Simulation summary

formula, case, method, result
transition state of the gas-phase reaction Hf(MeCp)2(CH3)2 + SiH3OSiOSiH3 → Hf(Si(CH3)(OSiH3)2)(MeCp)2(CH3), "singlet path; second reactant: a molecular model of a twofold Si, which is a silylene; surface modeled: silica", ωB97X-D3(BJ), r(Hf–C) for the bond being broken 2.29 Å; Mayer bond order (MBO) of the Hf–C bond being broken 0.97; length of the forming Hf–Si bond 3.52 Å; forming-bond Hf-Si Mayer BO 0.23; length of the forming Si–C bond 2.85 Å; forming-bond Si-C Mayer BO 0.14
transition state of the gas-phase protolysis Hf(N(CH3)2)3Cp + N2H4 → Hf(N(CH3)2)3(NH2NH) + CpH, singlet path, ωB97X-D3(BJ), r(Hf–C) for the bond being broken 2.99 Å; Mayer bond order (MBO) of the Hf–C bond being broken 0.40; r(H–N) for the bond being broken 1.42 Å; Mayer bond order (MBO) of the H–N bond being broken 0.33; length of the forming Hf–N bond 2.18 Å; forming-bond Hf-N Mayer BO 0.94